DFT results

Q: What does HSE06 give for an N vacancy in a stack of amorphous HfO2 between TiN(111) electrodes with 5.2 more O per nm² (3.6 Å inside the electrode from interface 1, at a site bonded to 6 Ti, 8.6×10¹³ per cm²) (remark: one site in one model; run without spin; only its sign was checked against measurements)?
A: The ΔSBH for electrons (positive = increase in effective work function) is -0.02 eV.